Relaxed structures from a DFT study of Sc in place of Al paired with a vacancy of N at the 180° domain wall on (21-30) in wurtzite AlN

They can include metastable forms and reference structures, such as a clean host or a free molecule. Learned potentials proposed many of the starting structures, and made any amorphous part.

The defect with the wall at one place (Al161N161Sc, charge +1), relaxed in r2SCAN+rVV10:
323
Lattice="14.9181 0 0 0 8.2116 0 -0.0002 2.931 27.5021" pbc="T T T"
N 2.645 0.239 0.378
N 7.617 0.24 0.376
N 12.59 0.24 0.378
Al 4.56 0.251 0.38
Al 9.532 0.251 0.38
Al 14.504 0.251 0.382
N 0.159 1.981 0.717
Al 2.073 1.969 0.718
N 5.131 1.982 0.714
Al 7.046 1.97 0.715
N 10.103 1.982 0.715
Al 12.018 1.97 0.718
N 2.642 5.525 1.4
Al 4.562 5.527 1.403
N 7.615 5.525 1.398
Al 9.534 5.527 1.404
N 12.587 5.525 1.4
Al 14.507 5.527 1.406
N 0.173 7.276 1.712
Al 2.059 7.27 1.701
N 5.145 7.277 1.71
Al 7.031 7.271 1.7
N 10.118 7.277 1.711
Al 12.004 7.271 1.701
N 2.657 2.587 2.391
Al 4.547 2.586 2.38
N 7.629 2.588 2.389
Al 9.519 2.586 2.382
N 12.602 2.588 2.391
Al 14.492 2.586 2.383
N 0.171 4.338 2.731
Al 2.062 4.343 2.72
N 5.144 4.339 2.728
Al 7.035 4.344 2.718
N 10.116 4.339 2.729
Al 12.007 4.344 2.72
N 2.653 7.863 3.402
Al 4.549 7.865 3.4
N 7.626 7.864 3.401
Al 9.522 7.866 3.402
N 12.598 7.864 3.402
Al 14.494 7.865 3.402
N 0.167 1.411 3.743
Al 2.064 1.409 3.738
N 5.14 1.412 3.739
Al 7.038 1.41 3.736
N 10.113 1.412 3.742
Al 12.01 1.409 3.738
N 2.654 4.926 4.422
Al 4.55 4.927 4.416
N 7.627 4.928 4.419
Al 9.523 4.928 4.417
N 12.6 4.927 4.421
Al 14.496 4.926 4.419
Al 2.066 6.687 4.749
Al 7.039 6.688 4.747
Al 12.012 6.687 4.748
N 0.168 6.686 4.755
N 5.14 6.687 4.753
N 10.113 6.688 4.755
N 2.654 1.995 5.436
Al 4.551 1.996 5.424
N 7.628 1.997 5.433
Al 9.525 1.997 5.428
N 12.6 1.996 5.435
Al 14.497 1.995 5.428
N 0.168 3.752 5.776
Al 2.066 3.754 5.768
N 5.141 3.754 5.772
Al 7.039 3.755 5.765
N 10.114 3.755 5.774
Al 12.011 3.755 5.767
Al 4.552 7.273 6.438
N 7.628 7.275 6.447
Al 9.525 7.275 6.442
N 12.6 7.273 6.449
Al 14.497 7.272 6.441
N 2.655 7.273 6.45
N 0.168 0.819 6.788
Al 2.065 0.82 6.78
N 5.142 0.821 6.78
Al 7.04 0.822 6.776
N 10.114 0.822 6.788
Al 12.01 0.821 6.778
N 2.654 4.339 7.47
Al 4.551 4.341 7.455
N 7.627 4.341 7.465
Al 9.524 4.342 7.459
N 12.601 4.34 7.467
Al 14.497 4.337 7.461
N 0.17 6.097 7.801
Al 2.068 6.099 7.796
N 5.141 6.1 7.799
Al 7.039 6.1 7.79
N 10.113 6.101 7.804
Al 12.009 6.099 7.793
N 2.655 1.405 8.482
Al 4.552 1.41 8.456
N 7.63 1.412 8.476
Al 9.525 1.412 8.472
N 12.598 1.406 8.479
Al 14.494 1.405 8.47
N 0.167 3.16 8.826
Al 2.065 3.164 8.815
N 5.139 3.165 8.817
Al 7.039 3.168 8.81
N 10.114 3.17 8.821
Al 12.01 3.167 8.81
N 2.662 6.687 9.501
Al 4.559 6.687 9.481
N 7.628 6.687 9.491
Al 9.523 6.687 9.489
N 12.595 6.688 9.497
Al 14.493 6.678 9.479
N 0.175 8.436 9.829
Al 2.07 8.442 9.827
N 5.156 8.447 9.813
Al 7.05 8.446 9.812
Al 11.994 8.447 9.816
N 10.098 8.45 9.841
Al 14.491 3.737 10.508
N 2.649 3.752 10.519
Al 4.549 3.757 10.495
N 7.629 3.751 10.511
Al 9.523 3.755 10.505
N 12.596 3.754 10.512
N 0.172 5.505 10.842
Al 2.068 5.515 10.841
N 5.156 5.509 10.834
Al 7.05 5.508 10.831
Al 11.992 5.51 10.834
N 10.096 5.518 10.86
N 7.595 9.03 11.536
Al 9.508 9.032 11.537
N 12.591 9.046 11.511
Al 14.481 8.986 11.507
N 2.693 9.061 11.504
Al 4.596 9.09 11.46
N 0.163 2.543 11.893
Al 2.058 2.581 11.878
N 5.154 2.603 11.87
Al 7.044 2.594 11.873
N 10.104 2.576 11.866
Al 11.993 2.587 11.861
Al 4.597 6.023 12.531
N 2.7 6.073 12.537
N 7.596 6.115 12.547
N 12.59 6.104 12.53
Al 14.477 6.157 12.489
Al 9.502 6.119 12.555
Al 12.021 7.854 12.828
Al 2.712 7.873 12.906
N 4.955 7.864 12.882
Al 7.01 7.855 12.856
N 10.107 7.861 12.87
N 2.634 3.193 13.547
N 7.625 3.181 13.546
Al 9.537 3.198 13.541
N 12.57 3.209 13.529
Al 14.481 3.266 13.53
Al 4.555 3.191 13.552
Al 2.07 4.933 13.881
N 5.148 4.912 13.897
Al 7.061 4.91 13.893
N 10.083 4.94 13.882
Al 11.996 4.936 13.874
N 0.155 5.012 13.861
Sc 0.105 8.424 14.492
N 2.205 8.432 14.579
N 7.11 8.448 14.621
Al 10.238 8.466 14.643
N 12.21 8.456 14.616
Al 5.214 8.473 14.686
Al 2.722 1.986 14.989
N 4.64 1.987 14.986
Al 7.722 1.965 14.977
N 9.648 1.977 14.973
Al 12.674 2.027 14.989
N 14.59 2.11 14.99
Al 0.253 5.508 15.695
N 2.17 5.516 15.661
Al 5.234 5.526 15.679
N 7.154 5.53 15.66
Al 10.187 5.528 15.671
N 12.106 5.52 15.656
Al 2.743 7.26 15.985
N 4.632 7.271 15.982
Al 7.734 7.276 15.964
N 9.628 7.292 15.964
Al 12.685 7.254 16.007
N 14.563 7.221 16.056
N 7.134 2.585 16.642
Al 0.266 2.6 16.683
N 2.155 2.584 16.66
Al 5.242 2.589 16.659
Al 10.206 2.59 16.66
N 12.094 2.595 16.662
Al 2.756 4.342 17
N 4.646 4.341 16.994
Al 7.724 4.345 16.994
N 9.613 4.344 16.993
N 14.585 4.342 17.018
Al 12.693 4.351 17.001
Al 0.262 7.864 17.708
N 2.159 7.866 17.665
Al 5.239 7.865 17.683
N 7.136 7.865 17.655
Al 10.202 7.872 17.683
N 12.096 7.87 17.677
Al 2.752 9.622 18.02
N 4.649 9.624 18.006
Al 7.72 9.624 18.013
N 9.615 9.629 18.008
Al 12.691 9.626 18.02
N 14.588 9.624 18.014
Al 0.263 4.937 18.71
N 2.161 4.931 18.686
Al 5.237 4.929 18.697
N 7.132 4.929 18.682
Al 10.207 4.932 18.695
N 12.103 4.935 18.688
Al 2.749 6.69 19.031
N 4.647 6.69 19.022
Al 7.718 6.69 19.023
N 9.615 6.692 19.02
Al 12.692 6.693 19.038
N 14.59 6.692 19.048
Al 0.26 10.211 19.715
N 2.159 10.21 19.702
Al 5.235 10.21 19.709
N 7.132 10.21 19.698
Al 10.206 10.212 19.709
N 12.104 10.213 19.704
Al 2.748 3.758 20.047
N 4.645 3.756 20.039
Al 7.721 3.758 20.043
N 9.618 3.759 20.038
Al 12.693 3.76 20.047
N 14.591 3.758 20.046
Al 0.263 7.279 20.738
N 2.161 7.278 20.718
Al 5.235 7.277 20.723
N 7.132 7.277 20.711
Al 10.205 7.278 20.722
N 12.102 7.279 20.721
Al 2.749 9.037 21.063
N 4.647 9.036 21.055
Al 7.721 9.036 21.058
N 9.618 9.037 21.055
Al 12.693 9.038 21.064
N 14.591 9.038 21.062
Al 0.262 4.344 21.743
N 2.16 4.345 21.733
Al 5.235 4.343 21.737
N 7.132 4.344 21.73
Al 10.207 4.345 21.737
N 12.105 4.346 21.734
Al 2.75 6.103 22.076
N 4.647 6.102 22.069
Al 7.721 6.103 22.072
N 9.618 6.103 22.069
Al 12.694 6.104 22.078
N 14.591 6.102 22.078
N 7.133 9.623 22.747
Al 0.262 9.624 22.759
N 2.161 9.623 22.751
Al 5.235 9.622 22.754
Al 10.207 9.623 22.754
N 12.105 9.624 22.752
Al 2.751 3.171 23.088
N 4.647 3.171 23.085
Al 7.724 3.171 23.085
N 9.619 3.172 23.084
Al 12.696 3.172 23.088
N 14.592 3.172 23.09
Al 0.264 6.689 23.771
N 2.162 6.687 23.765
Al 5.237 6.689 23.764
N 7.134 6.687 23.761
Al 10.209 6.69 23.765
N 12.106 6.688 23.766
Al 2.753 8.445 24.102
N 4.649 8.447 24.103
Al 7.725 8.445 24.1
N 9.621 8.447 24.103
Al 12.697 8.445 24.103
N 14.594 8.447 24.107
Al 0.267 3.756 24.787
N 2.158 3.76 24.777
Al 5.24 3.755 24.784
N 7.131 3.76 24.775
Al 10.212 3.755 24.784
N 12.103 3.761 24.778
Al 2.755 5.513 25.122
N 4.645 5.511 25.114
Al 7.728 5.513 25.12
N 9.617 5.511 25.114
Al 12.7 5.513 25.123
N 14.59 5.511 25.119
Al 0.27 9.04 25.805
N 2.157 9.034 25.794
Al 5.243 9.04 25.802
N 7.129 9.034 25.792
Al 10.216 9.04 25.802
N 12.102 9.034 25.795
Al 2.74 10.783 26.1
N 4.66 10.785 26.105
Al 7.713 10.783 26.098
N 9.632 10.785 26.105
Al 12.685 10.783 26.101
N 14.605 10.785 26.108
Al 0.257 6.129 26.789
N 2.172 6.117 26.79
Al 5.229 6.13 26.785
N 7.144 6.117 26.788
Al 10.201 6.129 26.786
N 12.116 6.118 26.791
Al 2.743 7.848 27.123
Al 7.716 7.848 27.122
Al 12.688 7.849 27.124
N 4.657 7.86 27.128
N 9.63 7.86 27.128
N 14.603 7.859 27.13

The defect with the wall at one place (Al161N161Sc, charge +1), relaxed in r2SCAN+rVV10:
323
Lattice="14.9181 0 0 0 8.2116 0 -0.0002 2.931 27.5021" pbc="T T T"
N 2.648 0.24 0.377
N 7.619 0.24 0.375
N 12.591 0.24 0.378
Al 4.562 0.251 0.379
Al 9.533 0.251 0.38
Al 14.505 0.251 0.381
N 0.16 1.981 0.717
Al 2.075 1.969 0.716
N 5.133 1.982 0.714
Al 7.048 1.97 0.716
N 10.103 1.982 0.716
Al 12.018 1.97 0.718
N 2.644 5.526 1.399
Al 4.564 5.528 1.403
N 7.616 5.526 1.398
Al 9.535 5.528 1.404
N 12.588 5.526 1.401
Al 14.507 5.528 1.405
N 0.174 7.277 1.711
Al 2.06 7.271 1.698
N 5.147 7.277 1.71
Al 7.033 7.271 1.7
N 10.118 7.277 1.712
Al 12.004 7.271 1.701
N 2.658 2.589 2.388
Al 4.549 2.587 2.38
N 7.63 2.589 2.389
Al 9.52 2.587 2.382
N 12.602 2.588 2.391
Al 14.492 2.586 2.381
N 0.172 4.338 2.729
Al 2.063 4.344 2.717
N 5.145 4.339 2.728
Al 7.036 4.344 2.719
N 10.117 4.34 2.731
Al 12.007 4.344 2.72
N 2.654 7.865 3.399
Al 4.551 7.867 3.399
N 7.626 7.865 3.401
Al 9.522 7.867 3.402
N 12.598 7.865 3.402
Al 14.494 7.866 3.399
N 0.168 1.411 3.739
Al 2.066 1.41 3.733
N 5.141 1.413 3.739
Al 7.039 1.411 3.738
N 10.112 1.413 3.744
Al 12.009 1.41 3.738
N 2.655 4.928 4.418
Al 4.552 4.929 4.415
N 7.627 4.929 4.42
Al 9.523 4.929 4.419
N 12.599 4.928 4.422
Al 14.495 4.927 4.415
Al 2.067 6.688 4.743
Al 7.04 6.689 4.748
Al 12.01 6.689 4.748
N 0.168 6.687 4.75
N 5.141 6.688 4.752
N 10.113 6.689 4.757
N 2.656 1.998 5.429
Al 4.554 1.997 5.424
N 7.627 1.998 5.435
Al 9.524 1.998 5.431
N 12.599 1.996 5.437
Al 14.496 1.996 5.422
N 0.169 3.753 5.772
Al 2.067 3.755 5.761
N 5.141 3.756 5.772
Al 7.039 3.756 5.767
N 10.113 3.756 5.777
Al 12.009 3.756 5.768
N 2.656 7.275 6.442
Al 4.554 7.276 6.438
N 7.627 7.276 6.449
Al 9.523 7.276 6.444
N 12.599 7.275 6.449
Al 14.496 7.273 6.433
N 0.169 0.82 6.779
Al 2.068 0.822 6.768
N 5.142 0.823 6.783
Al 7.04 0.823 6.781
N 10.112 0.823 6.792
Al 12.007 0.822 6.78
N 2.655 4.341 7.462
Al 4.554 4.342 7.456
N 7.626 4.343 7.468
Al 9.522 4.343 7.463
N 12.6 4.34 7.469
Al 14.495 4.339 7.453
N 0.17 6.098 7.792
Al 2.068 6.099 7.782
N 5.141 6.102 7.798
Al 7.039 6.102 7.795
N 10.111 6.103 7.806
Al 12.006 6.1 7.792
N 2.657 1.411 8.467
Al 4.557 1.412 8.465
N 7.625 1.41 8.483
Al 9.521 1.411 8.477
N 12.599 1.407 8.484
Al 14.492 1.411 8.452
N 0.168 3.162 8.818
Al 2.068 3.166 8.802
N 5.14 3.17 8.818
Al 7.039 3.17 8.815
N 10.111 3.17 8.826
Al 12.005 3.168 8.814
N 2.657 6.688 9.485
Al 4.557 6.688 9.481
N 7.623 6.689 9.496
Al 9.519 6.688 9.492
N 12.6 6.688 9.494
Al 14.492 6.681 9.465
N 0.176 8.439 9.811
Al 2.075 8.446 9.796
N 5.138 8.449 9.829
Al 7.038 8.448 9.828
N 10.109 8.449 9.842
Al 12.001 8.443 9.825
N 2.652 3.749 10.506
Al 14.491 3.743 10.497
Al 4.556 3.756 10.503
N 7.622 3.757 10.518
Al 9.52 3.755 10.515
N 12.599 3.755 10.519
N 0.176 5.507 10.824
Al 2.075 5.505 10.815
N 5.136 5.518 10.845
Al 7.036 5.518 10.843
Al 11.998 5.517 10.836
N 10.107 5.518 10.856
N 2.653 9.045 11.499
Al 4.568 9.046 11.508
N 7.608 9.032 11.533
Al 9.509 9.035 11.529
N 12.612 9.029 11.532
Al 14.492 9.046 11.455
N 0.168 2.569 11.887
Al 2.07 2.59 11.86
N 5.133 2.587 11.869
Al 7.034 2.585 11.866
N 10.107 2.579 11.874
Al 12 2.585 11.869
N 2.658 6.093 12.52
Al 4.564 6.091 12.538
N 7.611 6.111 12.545
Al 9.507 6.104 12.55
N 12.615 6.118 12.534
Al 14.492 6.085 12.483
Al 2.152 7.844 12.807
N 5.101 7.865 12.887
Al 7.017 7.864 12.894
N 10.109 7.86 12.882
Al 11.993 7.862 12.89
N 2.66 3.186 13.55
Al 4.547 3.184 13.565
N 7.618 3.169 13.568
Al 9.512 3.176 13.576
N 12.605 3.182 13.559
Al 14.479 3.23 13.571
Al 2.081 4.934 13.874
N 5.117 4.928 13.879
Al 7.043 4.923 13.876
N 10.098 4.927 13.873
Al 12.013 4.928 13.873
N 0.157 4.992 13.865
N 2.485 8.45 14.545
Sc 14.705 8.441 14.521
Al 4.522 8.476 14.559
N 7.605 8.466 14.559
Al 9.529 8.481 14.559
N 12.601 8.451 14.554
N 5.085 1.99 14.903
Al 7.026 1.981 14.898
N 10.112 1.997 14.895
Al 12.03 1.983 14.899
N 0.188 2.147 14.931
Al 2.092 2.054 14.918
N 12.122 5.516 15.649
Al 0.256 5.494 15.699
N 2.166 5.5 15.659
Al 5.218 5.54 15.66
N 7.13 5.527 15.651
Al 10.202 5.532 15.66
Al 2.705 7.235 16.023
Al 12.69 7.247 16.011
N 4.608 7.276 15.98
Al 7.719 7.251 15.997
N 9.631 7.265 15.988
N 14.601 7.199 16.098
Al 0.275 2.615 16.737
N 2.199 2.592 16.701
Al 5.215 2.6 16.694
N 7.131 2.594 16.666
Al 10.203 2.595 16.682
N 12.125 2.59 16.673
Al 2.767 4.342 17.01
Al 7.724 4.34 16.98
N 9.613 4.345 16.982
Al 12.699 4.337 16.994
N 14.586 4.341 17.027
N 4.645 4.356 16.991
Al 0.268 7.858 17.735
N 2.156 7.866 17.687
Al 5.233 7.869 17.665
N 7.122 7.867 17.658
Al 10.213 7.869 17.666
N 12.105 7.87 17.672
Al 2.761 9.619 18.032
N 4.647 9.62 18.014
Al 7.72 9.626 18
N 9.613 9.622 18.001
Al 12.7 9.626 18.011
N 14.596 9.618 18.024
Al 0.264 4.94 18.72
N 2.162 4.936 18.692
Al 5.245 4.937 18.695
N 7.138 4.933 18.676
Al 10.208 4.936 18.687
N 12.105 4.933 18.682
Al 2.755 6.689 19.046
N 4.65 6.695 19.019
Al 7.722 6.693 19.023
N 9.62 6.696 19.017
Al 12.692 6.69 19.038
N 14.589 6.689 19.066
Al 0.265 10.21 19.729
N 2.162 10.209 19.713
Al 5.243 10.209 19.712
N 7.137 10.209 19.695
Al 10.209 10.209 19.704
N 12.107 10.208 19.701
Al 2.752 3.758 20.05
N 4.65 3.758 20.034
Al 7.725 3.758 20.036
N 9.622 3.758 20.032
Al 12.692 3.758 20.043
N 14.592 3.755 20.05
Al 0.265 7.278 20.75
N 2.163 7.279 20.727
Al 5.24 7.279 20.721
N 7.136 7.278 20.711
Al 10.207 7.278 20.719
N 12.103 7.278 20.721
Al 2.753 9.037 21.07
N 4.65 9.037 21.057
Al 7.725 9.037 21.056
N 9.621 9.038 21.053
Al 12.693 9.037 21.063
N 14.592 9.036 21.069
Al 0.264 4.343 21.747
N 2.162 4.345 21.735
Al 5.239 4.343 21.735
N 7.136 4.344 21.725
Al 10.209 4.344 21.733
N 12.106 4.344 21.731
Al 2.754 6.102 22.081
N 4.651 6.103 22.067
Al 7.724 6.103 22.07
N 9.62 6.103 22.067
Al 12.694 6.103 22.078
N 14.592 6.1 22.086
N 7.137 9.623 22.747
Al 0.264 9.623 22.765
N 2.163 9.624 22.756
Al 5.239 9.623 22.755
Al 10.209 9.623 22.752
N 12.107 9.623 22.752
Al 2.754 3.171 23.09
N 4.65 3.172 23.083
Al 7.726 3.172 23.082
N 9.622 3.172 23.082
Al 12.697 3.171 23.087
N 14.594 3.171 23.092
Al 0.266 6.689 23.775
N 2.164 6.687 23.768
Al 5.24 6.689 23.764
N 7.137 6.687 23.76
Al 10.21 6.689 23.763
N 12.107 6.687 23.766
Al 2.755 8.445 24.105
N 4.652 8.446 24.103
Al 7.728 8.445 24.098
N 9.623 8.447 24.102
Al 12.698 8.445 24.103
N 14.595 8.446 24.11
Al 0.268 3.756 24.789
N 2.16 3.761 24.779
Al 5.243 3.755 24.782
N 7.133 3.76 24.773
Al 10.213 3.756 24.782
N 12.104 3.76 24.777
Al 2.758 5.513 25.124
N 4.648 5.511 25.114
Al 7.73 5.513 25.119
N 9.619 5.511 25.114
Al 12.701 5.513 25.123
N 14.591 5.51 25.121
Al 0.272 9.04 25.807
N 2.158 9.034 25.796
Al 5.246 9.04 25.802
N 7.132 9.034 25.792
Al 10.217 9.04 25.801
N 12.103 9.034 25.795
Al 2.743 10.783 26.1
N 4.663 10.785 26.105
Al 7.715 10.783 26.097
N 9.634 10.786 26.105
Al 12.686 10.783 26.1
N 14.606 10.785 26.109
Al 0.258 6.13 26.79
N 2.173 6.118 26.791
Al 5.232 6.13 26.785
N 7.147 6.118 26.787
Al 10.202 6.13 26.786
N 12.117 6.118 26.791
Al 2.746 7.848 27.123
Al 7.718 7.849 27.121
Al 12.688 7.849 27.124
N 4.66 7.86 27.127
N 9.631 7.86 27.128
N 14.603 7.859 27.131

The defect with the wall at one place (Al161N161Sc, charge +1), relaxed in r2SCAN+rVV10:
323
Lattice="14.9181 0 0 0 8.2116 0 -0.0002 2.931 27.5021" pbc="T T T"
N 2.648 0.24 0.377
N 7.62 0.24 0.376
N 12.592 0.24 0.378
Al 4.562 0.251 0.38
Al 9.534 0.251 0.381
Al 14.506 0.251 0.381
N 0.16 1.982 0.716
Al 2.075 1.969 0.716
N 5.133 1.982 0.715
Al 7.048 1.97 0.717
N 10.105 1.982 0.717
Al 12.019 1.97 0.717
N 2.644 5.526 1.398
Al 4.564 5.528 1.403
N 7.616 5.526 1.399
Al 9.536 5.528 1.404
N 12.588 5.526 1.4
Al 14.508 5.528 1.404
N 0.174 7.277 1.711
Al 2.06 7.271 1.699
N 5.147 7.277 1.711
Al 7.033 7.271 1.7
N 10.119 7.277 1.713
Al 12.005 7.271 1.701
N 2.658 2.588 2.389
Al 4.548 2.587 2.38
N 7.63 2.588 2.39
Al 9.52 2.587 2.383
N 12.602 2.588 2.391
Al 14.492 2.586 2.381
N 0.171 4.339 2.728
Al 2.063 4.344 2.717
N 5.145 4.339 2.728
Al 7.036 4.344 2.719
N 10.117 4.34 2.731
Al 12.007 4.344 2.72
N 2.653 7.865 3.399
Al 4.55 7.867 3.4
N 7.626 7.865 3.402
Al 9.521 7.867 3.403
N 12.598 7.864 3.403
Al 14.494 7.866 3.399
N 0.167 1.411 3.739
Al 2.065 1.41 3.734
N 5.14 1.412 3.74
Al 7.038 1.41 3.738
N 10.112 1.413 3.744
Al 12.009 1.41 3.739
N 2.654 4.928 4.418
Al 4.55 4.928 4.415
N 7.626 4.928 4.42
Al 9.522 4.929 4.418
N 12.598 4.928 4.422
Al 14.495 4.927 4.415
Al 2.066 6.688 4.744
Al 7.039 6.689 4.748
Al 12.009 6.688 4.748
N 0.167 6.687 4.752
N 5.14 6.688 4.753
N 10.112 6.689 4.758
N 2.654 1.997 5.43
Al 4.552 1.997 5.425
N 7.626 1.998 5.436
Al 9.522 1.997 5.431
N 12.598 1.996 5.437
Al 14.495 1.996 5.423
N 0.167 3.753 5.771
Al 2.065 3.755 5.761
N 5.139 3.755 5.771
Al 7.037 3.756 5.767
N 10.112 3.756 5.777
Al 12.008 3.756 5.767
N 2.653 7.275 6.444
Al 4.552 7.275 6.439
N 7.625 7.275 6.449
Al 9.521 7.275 6.444
Al 14.494 7.273 6.434
N 12.597 7.274 6.45
N 0.167 0.82 6.781
Al 2.066 0.821 6.771
N 5.139 0.822 6.784
Al 7.037 0.823 6.78
N 10.11 0.823 6.792
Al 12.006 0.822 6.78
N 2.652 4.341 7.462
Al 4.551 4.342 7.455
N 7.624 4.343 7.467
Al 9.52 4.343 7.462
N 12.597 4.341 7.469
Al 14.493 4.339 7.452
N 0.167 6.098 7.794
Al 2.066 6.099 7.785
N 5.138 6.102 7.8
Al 7.036 6.102 7.795
N 10.109 6.103 7.807
Al 12.004 6.1 7.793
N 2.653 1.41 8.47
Al 4.553 1.411 8.466
N 7.622 1.41 8.482
Al 9.518 1.411 8.477
N 12.597 1.407 8.485
Al 14.491 1.41 8.454
N 0.165 3.163 8.817
Al 2.065 3.166 8.803
N 5.136 3.169 8.816
Al 7.035 3.17 8.812
N 10.109 3.17 8.823
Al 12.002 3.168 8.812
N 2.652 6.687 9.488
Al 4.553 6.688 9.483
N 7.62 6.689 9.497
Al 9.516 6.689 9.493
N 12.597 6.688 9.497
Al 14.489 6.681 9.468
N 0.173 8.439 9.815
Al 2.073 8.445 9.803
N 5.132 8.448 9.831
Al 7.032 8.448 9.827
N 10.106 8.45 9.843
Al 11.998 8.444 9.824
Al 14.488 3.744 10.493
N 2.647 3.75 10.505
Al 4.55 3.755 10.5
N 7.619 3.757 10.512
Al 9.515 3.755 10.51
N 12.597 3.755 10.516
N 0.172 5.507 10.829
Al 2.073 5.507 10.823
N 5.131 5.515 10.845
Al 7.031 5.515 10.844
Al 11.997 5.516 10.84
N 10.105 5.516 10.856
N 2.647 9.044 11.507
Al 4.565 9.044 11.514
N 7.602 9.036 11.531
Al 9.5 9.037 11.528
N 12.609 9.031 11.536
Al 14.492 9.048 11.459
N 0.164 2.572 11.881
Al 2.069 2.593 11.862
N 5.128 2.588 11.865
Al 7.027 2.589 11.862
N 10.104 2.582 11.871
Al 11.996 2.59 11.867
N 2.65 6.089 12.527
Al 4.565 6.092 12.536
N 7.601 6.103 12.544
Al 9.498 6.104 12.542
N 12.606 6.115 12.542
Al 14.489 6.078 12.488
Al 2.167 7.846 12.829
N 5.099 7.865 12.889
Al 7.017 7.862 12.885
N 10.085 7.861 12.88
Al 11.966 7.861 12.873
N 2.657 3.188 13.549
Al 4.55 3.174 13.562
N 7.611 3.173 13.559
Al 9.504 3.172 13.568
N 12.596 3.186 13.557
Al 14.479 3.219 13.563
Al 2.068 4.938 13.91
N 5.135 4.928 13.899
Al 7.026 4.928 13.907
N 10.102 4.933 13.897
Al 11.99 4.936 13.913
N 0.17 4.987 13.889
Sc 14.59 8.44 14.532
N 2.562 8.447 14.566
N 7.612 8.448 14.576
N 12.541 8.448 14.566
Al 4.519 8.457 14.593
Al 9.506 8.457 14.592
Al 2.097 2.041 14.907
N 5.094 1.988 14.898
Al 7.034 1.986 14.889
N 10.081 1.998 14.893
Al 11.995 1.998 14.888
N 0.187 2.126 14.915
N 2.655 5.521 15.575
Al 4.571 5.539 15.581
N 7.597 5.532 15.577
Al 9.514 5.546 15.579
N 12.588 5.528 15.577
Al 14.497 5.518 15.608
N 5.101 7.286 15.918
Al 7.033 7.268 15.915
N 10.086 7.275 15.92
Al 11.997 7.257 15.92
N 0.193 7.202 16.014
Al 2.094 7.237 15.964
Al 0.28 2.62 16.719
N 2.196 2.589 16.69
Al 5.227 2.598 16.687
N 7.137 2.583 16.662
Al 10.191 2.598 16.68
N 12.109 2.581 16.665
Al 2.762 4.322 17.033
N 4.67 4.335 17.014
Al 7.709 4.315 17.016
N 9.625 4.333 17.006
Al 12.676 4.31 17.025
N 14.593 4.327 17.036
N 2.201 7.879 17.714
Al 5.224 7.876 17.713
N 7.141 7.869 17.687
Al 10.194 7.876 17.707
N 12.119 7.869 17.688
Al 0.28 7.87 17.757
Al 2.774 9.624 18.027
N 4.654 9.628 18.015
Al 7.725 9.617 18.001
N 9.612 9.625 18.005
Al 12.705 9.615 18
N 14.599 9.621 18.01
Al 0.27 4.941 18.702
N 2.163 4.941 18.69
Al 5.251 4.934 18.694
N 7.138 4.934 18.685
Al 10.211 4.935 18.684
N 12.102 4.936 18.686
Al 2.767 6.691 19.045
N 4.654 6.686 19.032
Al 7.727 6.692 19.023
N 9.617 6.689 19.025
Al 12.698 6.693 19.027
N 14.591 6.687 19.053
Al 0.269 10.216 19.72
N 2.166 10.215 19.708
Al 5.248 10.216 19.716
N 7.141 10.211 19.697
Al 10.215 10.213 19.706
N 12.113 10.21 19.693
N 4.652 3.761 20.04
Al 7.73 3.757 20.044
N 9.626 3.76 20.036
Al 12.697 3.757 20.045
N 14.597 3.761 20.044
Al 2.756 3.76 20.052
Al 0.269 7.277 20.744
N 2.166 7.278 20.727
Al 5.246 7.278 20.73
N 7.14 7.277 20.716
Al 10.213 7.276 20.724
N 12.109 7.276 20.717
Al 2.755 9.038 21.066
N 4.653 9.037 21.056
Al 7.728 9.037 21.056
N 9.626 9.037 21.052
Al 12.697 9.037 21.057
N 14.597 9.037 21.059
Al 0.266 4.345 21.743
N 2.165 4.347 21.735
Al 5.242 4.345 21.738
N 7.139 4.345 21.73
Al 10.213 4.344 21.735
N 12.11 4.344 21.731
Al 2.756 6.104 22.082
N 4.653 6.103 22.073
Al 7.728 6.103 22.073
N 9.625 6.102 22.07
Al 12.697 6.103 22.076
N 14.595 6.101 22.081
N 7.14 9.623 22.747
N 12.111 9.623 22.748
Al 0.266 9.624 22.759
N 2.165 9.624 22.753
Al 5.241 9.623 22.756
Al 10.213 9.623 22.752
Al 2.756 3.172 23.089
N 4.652 3.172 23.085
Al 7.729 3.171 23.085
N 9.625 3.171 23.084
Al 12.7 3.171 23.086
N 14.597 3.171 23.089
Al 0.268 6.689 23.772
N 2.166 6.688 23.768
Al 5.243 6.69 23.767
N 7.139 6.687 23.763
Al 10.214 6.689 23.765
N 12.11 6.687 23.765
Al 2.757 8.445 24.103
N 4.653 8.447 24.104
Al 7.73 8.445 24.099
N 9.626 8.447 24.102
Al 12.701 8.445 24.1
N 14.598 8.447 24.106
Al 0.27 3.756 24.787
N 2.162 3.761 24.778
Al 5.244 3.755 24.784
N 7.135 3.76 24.775
Al 10.216 3.755 24.783
N 12.107 3.76 24.776
Al 2.759 5.513 25.124
N 4.649 5.511 25.116
Al 7.732 5.513 25.121
N 9.622 5.511 25.115
Al 12.703 5.513 25.122
N 14.593 5.511 25.119
Al 0.273 9.04 25.804
N 2.16 9.035 25.795
Al 5.247 9.04 25.802
N 7.133 9.034 25.792
Al 10.219 9.04 25.802
N 12.105 9.034 25.793
Al 2.744 10.783 26.1
N 4.664 10.785 26.106
Al 7.717 10.783 26.098
N 9.636 10.786 26.106
Al 12.688 10.783 26.099
N 14.608 10.785 26.107
Al 0.259 6.13 26.788
N 2.174 6.118 26.791
Al 5.233 6.13 26.786
N 7.148 6.117 26.789
Al 10.204 6.13 26.787
N 12.119 6.117 26.79
Al 2.746 7.849 27.122
Al 7.719 7.849 27.122
Al 12.69 7.849 27.122
N 4.66 7.86 27.128
N 9.633 7.86 27.128
N 14.604 7.86 27.129
